{"compound": "bare Rh(111)", "system": "surface Rh atom (bonded to 9 Rh, and to Mo of the adsorbate; 0.1 Å above the adsorbate-free surface's top heavy atom) beside intact adsorbed MoF6, coverage 1.01 per nm²", "method": "RPBE ΔSCF on r2SCAN+rVV10 geometries", "remark": "its lab check passed, but had no case like this", "Rh 3d5/2 XPS peak position on a Fermi-referenced binding-energy scale calibrated with one measured line [eV]": 307.36, "Rh 3d5/2 BE shift from the substrate signal [eV]": 0.14}